Computed values

According to rev-vdW-DF2, rhombohedral lithium zirconium chloride Li₂ZrCl₆ (space group R-3, #148) has a formation energy of -2.04 eV atom⁻¹.